First-principles data

crystal & symmetry & case & theory & enthalpy of formation [eV atom⁻¹] & expt. \\
\hline
lithium indium disulfide (LiInS$_2$) & Fd-3m & - & r²SCAN & -1.1 & - \\
ScF3 & Fd-3m & no spin & r²SCAN & -4.2 & ScF3 (Pm-3m): formation enthalpy -1658 kJ/mol (298 K) \\
MnYb$_2$Se$_4$ & Fd-3m & - & r²SCAN & -1.6 & - \\
TiZnNa$_2$O$_4$ & C222$_1$ & - & HSE06 & -2.3 & - \\
GaNbTi$_2$ & I4/mmm & - & r²SCAN & -0.3 & - \\
CrAs$_2$O$_7$ & P2$_1$/c & - & r²SCAN+U & -1.5 & - \\
potassium pentafluoromanganate(III) (K$_2$MnF$_5$) & C2/m & - & r²SCAN+U & -3.0 & - \\
KReCl6 & P42/m & - & PBE & -1.0 & - \\